MgCdZnS3 (Cm) was studied in PET-OMAD-S (machine-learned potential), where its shear modulus (Hill average) equals 20.90 GPa, its Young's modulus (Hill average) equals 56.46 GPa, its Poisson's ratio (Hill average) equals 0.351, its longitudinal speed of sound in a polycrystal equals 4.925 km/s, its transverse speed of sound in a polycrystal equals 2.362 km/s and its elastic Debye temperature equals 282.1 K. Within PET-OMAD-S (machine-learned potential), monoclinic SrSnS2 (P21/m) is found to have a shear modulus (Hill average) of 22.54 GPa, a Young's modulus (Hill average) of 58.13 GPa, a Poisson's ratio (Hill average) of 0.289, a longitudinal speed of sound in a polycrystal of 4.153 km/s, a transverse speed of sound in a polycrystal of 2.261 km/s and an elastic Debye temperature of 255.2 K. B12AsP (R3m) was studied in DFT (PBEsol), where its shear modulus (Hill average) equals 180.1 GPa, its Young's modulus (Hill average) equals 414.3 GPa, its highest zone-centre vibration of the computed cell equals 1036 cm⁻¹, its energy of mixing from B6P and B6As in the R-3m structure equals 4.112 meV/atom, its Poisson's ratio (Hill average) equals 0.150 and its longitudinal speed of sound in a polycrystal equals 11.82 km/s. trigonal AlPSiS (P3m1) was studied in PET-OMat-S+D3(BJ) (machine-learned potential), where its shear modulus (Hill average) equals 28.52 GPa, its Young's modulus (Hill average) equals 69.74 GPa, its elastic constant C11 equals 139.8 GPa, its elastic constant C12 equals 32.07 GPa, its elastic constant C13 equals 12.07 GPa and its elastic constant C33 equals 45.66 GPa. Within MACE-MPA-0 (machine-learned potential), Ti2Nb2N3 (C2/m) is found to have a shear modulus (Hill average) of 116.2 GPa, a Young's modulus (Hill average) of 300.9 GPa, a Poisson's ratio (Hill average) of 0.295, a longitudinal speed of sound in a polycrystal of 7.681 km/s, a transverse speed of sound in a polycrystal of 4.141 km/s and an elastic Debye temperature of 612.7 K. Within DFT (PBEsol), rhombohedral NaGeSb (R3m) is found to have a shear modulus (Hill average) of 16.82 GPa, a Young's modulus (Hill average) of 42.50 GPa, an elastic constant C11 of 69.29 GPa, an elastic constant C12 of 17.16 GPa, an elastic constant C13 of 17.09 GPa and an elastic constant C33 of 38.37 GPa. cubic Ra2HgSeO6 (Fm-3m) was studied in PET-MAD-S 1.6 (machine-learned potential), where its shear modulus (Hill average) equals 43.02 GPa, its Young's modulus (Hill average) equals 112.4 GPa, its elastic constant C11 equals 149.1 GPa, its elastic constant C12 equals 70.74 GPa, its elastic constant C44 equals 45.80 GPa and its Poisson's ratio (Hill average) equals 0.306. Within DFT (PBEsol), tetragonal NbRh3Cd2 (P4/mmm) is found to have a shear modulus (Hill average) of 60.14 GPa, a Young's modulus (Hill average) of 162.1 GPa, an elastic constant C11 of 236.2 GPa, an elastic constant C12 of 178.5 GPa, an elastic constant C13 of 142.8 GPa and an elastic constant C33 of 209.3 GPa.